Computed values

[r²SCAN+SOC] (11-20)-oriented Bi2AsS surface (R-3m), 4.0 Å film (remark: doubtful: it includes the strain energy of another functional's geometry): surface energy = 0.24 J/m2
[r²SCAN] φ-In2Ag (I4/mcm), cobalt-for-silver substitution (CoAg), 1 in 8: substitution energy = 0.68 eV
[HSE] L12 TaCo3 (Pm-3m), Cu substituting for Co, 1 in 24: substitution energy = 0.31 eV
[GGA-PBEsol] CaC2-type BaO2, scandium-for-barium substitution (ScBa), 8.33% Sc: theoretical gap between filled and empty levels = 0.471 eV
[HSE] ZnCd2Mg3Se6 (P3m1), neutral cadmium vacancy (VCd) (site 2 of 2), 48-atom cell: theoretical widest gap near the Fermi level = 1.716 eV, theoretical gap between filled and empty levels = 0.027 eV, net spin moment of the cell = 1.954 μB, largest spin moment on one atom = 0.337 μB
[HSE] (001)-oriented Cu4Ag surface (C2/m), 12.4 Å film (remark: doubtful: it includes the strain energy of another functional's geometry): surface energy = 1.47 J/m2
[GGA-PBEsol] Sc3SiS2 (C2/m), titanium-for-scandium substitution (TiSc) (site 1 of 2), 1 in 15: density of states within about 0.4 eV of the Fermi level = 0.365 states/eV per atom
[GGA-PBEsol] InYMg (P31m), aluminum-for-magnesium substitution (AlMg), 1 in 9: substitution energy = 0.19 eV
[HSE] (110)-oriented double perovskite TaHoBa2O6 surface, 5.9 Å film: net magnetic moment = 0.40 μB/atom
[r²SCAN-L] Au5SiSb (P4/mmm), neutral Au-on-Si antisite, 28-atom cell, from the pure elements (remark: doubtful: it includes the strain energy of another functional's geometry): formation energy = 0.29 eV
[GGA-PBEsol] Ag5Se4 (I4/m), Sb substituting for Ag (6-fold site), 1 in 15: density of states within about 0.4 eV of the Fermi level = 0.403 states/eV per atom
[vdW-DF2] Ir2ThGe2 (P4/nmm): density of states within about 0.4 eV of the Fermi level = 0.522 states/eV per atom
[GGA-PBEsol] Zr2MoN3 (P21/m): formation energy = -1.40 eV/atom
[DFT-LDA] (110)-oriented Bi2AgF8 surface (C2/m), 3.5 Å film: work function = 7.11 eV
[r²SCAN+rVV10] Mn2GeBr6 (C2/m): lattice constant a = 16.83 Å, lattice constant b = 3.882 Å, lattice constant c = 7.760 Å
[r²SCAN] LaMnO3 (Pnma), neutral Mn-on-La antisite, 40-atom cell: net spin moment of the cell = 36 μB, largest spin moment on one atom = 4.296 μB